Computed values

Compound	Space group	Case	Functional	Result
ScGe2TaO8	I-4m2	hole transport	r2SCAN + SOC	thermopower S with 1e+18 carriers/cm³ at 900 K 865 μV/K; thermopower S with 1e+19 carriers/cm³ at 900 K 667 μV/K; thermopower S with 1e+20 carriers/cm³ at 900 K 469 μV/K; thermopower S with 1e+21 carriers/cm³ at 900 K 275 μV/K
Ca6HfO8	Fm-3m	-	r2SCAN	wavenumber shift per unit pressure of the highest-lying mode 2.7 cm-1/GPa; γi of the highest-frequency mode 0.48; min. Grüneisen γ (modes ≥ 50 cm-1) 0.48; volumetric elastic modulus 109 GPa